{"compound": "rhombohedral yttrium oxyfluoride", "space_group": "R-3m", "system": "interstitial Si atom", "method": "r2SCAN with HSE06 band edges", "remark": "a lower state may be missing; the guest may have taken a host atom's site; an unsure finite-size correction; the host's gap may be too narrow", "transition level above valence band (+4/+2) [eV]": 3.59, "transition level below conduction band (+4/+2) [eV]": 3.05}
{"compound": "intermetallic Ni2Al3", "space_group": "P-3m1", "system": "Ni_Al-V_Al pair", "method": "DFT-PBEsol", "remark": "not checked against measurements; its lowest form is Ni vacancy plus 2 × Ni on Al's site", "binding energy (positive if they attract) (Ni vacancy and 2 × Ni on Al's site) [eV]": 0.69}
{"compound": "bcc Mo(001) / fcc Rh(001) junction", "system": "bottom-to-top order, 10:13 surface-cell match, maximum strain 1.4%, 15° twist between close-packed rows of successive crystals", "method": "DFT-PBEsol", "remark": "the same calculation in r2SCAN missed its lab check; an idealized interface", "work of adhesion (between the lower Mo and the upper Rh) [J/m²]": 4.97}
{"compound": "a-In-Zn-O (cation ratio In:Zn = 5:1)", "system": "Zn atom (bonded to 4 O; 3.99 Å from the defect) at an O vacancy (charge +2; the missing O was bonded to 4 In; nearest metals In at 2.1 Å, In at 2.2 Å, In at 2.4 Å, In at 2.8 Å and In at 3.6 Å)", "method": "HSE06 on r2SCAN geometries", "remark": "such values missed their lab check; a learned potential made the glass", "quadrupole coupling C_Q of ⁶⁷Zn [MHz]": -18.5}
{"compound": "amorphous Si3N4 with 4.3 NH2 and 4.3 NH per nm²", "system": "tetrakis(dimethylamido)hafnium adsorbed, 1.16 nm² cell, gas at 10 Pa", "method": "transition-state theory on HSE06-D3(BJ)//r2SCAN+rVV10", "remark": "not checked against measurements; one patch of a glass that a learned potential made; the adsorbed molecule has a nearly broken bond; the slab has a lower form", "log10 of the equilibrium fractional coverage by the intact molecule, ignoring reactions (250 °C)": -8.0}
{"compound": "amorphous InGaZnO4 cooled from the melt at 270 K/ps", "system": "O atom (neighbours Zn at 1.93 Å (which has 4 O), Zn at 1.98 Å (5 O), Ga at 2.07 Å (6 O), In at 2.11 Å (6 O)), non-defective cell, melt-quench realization 1, spectrum broadened by 1 eV, photon energies calibrated using the experimental ZnO peak", "method": "r2SCAN with half a core hole", "remark": "not checked against measurements; a learned potential made the glass", "peak cross-section of the O K-edge absorption (1st of 3 peaks) [Mb]": 1.24, "peak cross-section of the O K-edge absorption (2nd of 3 peaks) [Mb]": 0.82, "peak cross-section of the O K-edge absorption (3rd of 3 peaks) [Mb]": 0.88}
{"compound": "the reaction Ti(Cp)* + H* → Ti* + CpH* on Si-terminated C49-TiSi2(021) (axes a < c < b)", "method": "harmonic transition-state theory on RPBE//rev-vdW-DF2", "remark": "only an estimate, as no saddle converged", "log10 of the forward rate constant in s⁻¹ (200 °C, per site at unit coverages)": -12.9, "log10 of the forward rate constant in s⁻¹ (300 °C, per site at unit coverages)": -8.3, "log10 of the forward rate constant in s⁻¹ (400 °C, per site at unit coverages)": -5.0, "log10 of the backward rate constant in s⁻¹ (300 °C, per site at unit coverages)": 11.8}
{"compound": "paired La_Zr and V_O at the 180° DW on (100) in o-ZrO2 (Pca2_1)", "system": "no sign change of the tetragonal X2⁻ mode, polar layers in register, net charge +1, defect at fractional positions (0, 0, 0) and (0.25, -0.25, 0.25) of the nonpolar parent, O site with CN = 3, wall area 51 Å² per defect, wall migration by the shift-inside path (O stays in its cation tetrahedron)", "method": "HSE06 on r2SCAN+rVV10 geometries", "remark": "not checked against measurements; depends on the cell's width", "barrier for the same area of wall without the defect [eV]": 0.210}